hybrid DFT (HSE06) run on alpha-alumina, Ga-on-Al substitution (Ga_{Al}), charge -1, spin 1/2, about C3 symmetry, nucleus: Al with 6 O at 1.85 to 1.99 Å, 3.37 Å from the atom with the most spin, mean of 3 alike (remark: this charge is never the stable one; the isotropic part lacks core polarization) finished: principal ²⁷Al hyperfine value (smallest in size) = 5.20 MHz, principal ²⁷Al hyperfine value (middle in size) = 5.71 MHz, principal ²⁷Al hyperfine value (largest in size) = 7.08 MHz